First-principles data

| Formula | Symmetry | System | Method | Remark | Calculated direct band gap [eV] |
|---|---|---|---|---|---|
| (010) orthorhombic Au2Rb2SeTe surface | #38 | t_film = 14.0 Å | HSEsol | doubtful: the cells may differ in a second way, such as a distortion that only some of them made, so their differences needn't come from the stated change | 2.506 |
| (11-20) trigonal CGe3Si4 surface | #156 | t_film = 9.2 Å | r2SCAN | - | 0.589 |